## Al4PAsSb2 (Cm, monoclinic)
MACE-MPA-0 (machine-learned potential) results
remark: without LO-TO splitting
highest zone-center phonon frequency: 394 cm-1